DFT-r2SCAN predicts that B substituting for Si at the Σ3 (111)[1-10] symmetric tilt grain boundary in diamond-cubic Si (most stable site, charge -1, one solute atom per 1.16 nm²) (remark: no finite-size charge correction) has a distance between the boron solute and its closest silicon neighbor of 2.08 Å, an atoms-in-molecules (AIM) charge of the B solute atom of -1.30 e and a boron solute atomic volume from Voronoi analysis of 14.9 Å3.